Computed values

DFT-HSE06 run on hawleyite (CdS), Cd-site Zn (Zn_Cd) finished: only stable charge state q = 0.00 e
DFT-HSE06 run on monoclinic As2Se3 (space group #14), Se-site S (S_Se), 4e site, 2-fold As coordination, ⟨d⟩ = 2.41 Å finished: only stable charge state q = 0.00 e
DD-RSH-CAM run on In1 N1, In-site Co (Co_In) (remark: this method missed its lab check) finished: only stable charge state q = 0.00 e
DD-RSH-CAM run on 2H-WSe2, Pd interstitial (Pd_i) (remark: a lower state may be missing; a further charge may be stable; this method missed its lab check) finished: only stable charge state q = 0.00 e